DFT results

1. SrGaSi(11-20) surface (space group P-6m2, hexagonal), 16.6 Å thin film: r2SCAN+rVV10 surface energy 0.98 J m-2
2. RuIr3 (space group C2/m, monoclinic), neutral iridium vacancy (site 1 of 3), 32-atom host supercell, Ir-rich regime: DFT (PBEsol) E_form 2.54 eV
3. InB4N4P (space group R3m), neutral P vacancy, 40-atom cell: DFT (PBEsol) density of electronic states g(E) within roughly 0.4 eV on either side of the Fermi level 0.160 states/eV per atom
4. V3PtN (space group C2/m), (100) surface, 8.8 Å film: HSE06 hybrid DFT computed VBM–CBM gap 0.00 eV
5. CsLaTe2 (space group R-3m, rhombohedral): DFT (PBEsol) V/N 41.7 Å³/atom
6. Rh3NiGa2(110) surface (space group P4/mmm, tetragonal), 4.2 Å thin film: HSE06 hybrid DFT electron work function 4.65 eV
7. Sc5ZrAu4 (space group P4/mmm, tetragonal): DFT (PBEsol) (remark: without LO-TO splitting) highest Γ-point phonon frequency 244 1/cm
8. YCo2BGe, slab model of the (100) surface, ≈7-Å-thick layer, indices in the ordered crystal's lattice basis: HSE06 hybrid DFT density of electronic states g(E) within roughly 0.2 eV on either side of the Fermi level 0.311 states/eV per atom
9. Nb3Se2, sheet: r2SCAN+SOC electron work function 4.06 eV
10. Sr9Al8SnSi18 (space group P1, triclinic), middle pair: HSE06 hybrid DFT density of electronic states g(E) within roughly 0.4 eV on either side of the Fermi level 0.154 states/eV per atom
11. Zr6AuSn2 (space group P31m), neutral Sn-on-Zr antisite (4-fold site), 27-atom cell, from the pure elements: DFT-LDA (remark: doubtful: it includes the strain energy of another functional's geometry) E_form 0.01 eV
12. PtAl4Si (space group P4/mmm, tetragonal), neutral silicon vacancy, relative to the pure elements, supercell of 24 atoms: SCAN+rVV10 (remark: doubtful: it includes the strain energy of another functional's geometry) E_form 0.95 eV
13. hexagonal ZnSe, substitutional palladium on the zinc site, 1 out of 18: r2SCAN meta-GGA cell length a 4.011 angstrom, lattice parameter c 6.557 angstrom, average distance from the dopant site to its 4 nearest neighbors 2.512 angstrom, relative variation of the volume per atom 0.373 %
14. Sc6RuP2 (space group P-62m), (10-10) surface, 6.2 Å film: DFT (PBEsol) density of electronic states g(E) within roughly 0.2 eV on either side of the Fermi level 1.262 states/eV per atom
15. kesterite Cu2ZnGeS4 (space group I-4, tetragonal), substitutional tin on the zinc site, 1 out of 5: r2SCAN+rVV10 substitution energy E_sub 2.52 eV
16. Ca3Mg3Ni4O12 (space group Cmmm, orthorhombic): r2SCAN meta-GGA V/N 11.0 Å³/atom